Computed values

According to OFR2, CaLa2Pt2 in P4/mbm has a density of states within about 0.4 eV of the Fermi energy of 0.815 states/eV per atom. At the DFT (PBEsol) level, a neutral Cr vacancy in La2Cr2CSi2 in I4/mmm (35-atom cell) shows a density of states within about 0.4 eV of the Fermi energy of 0.772 states/eV per atom.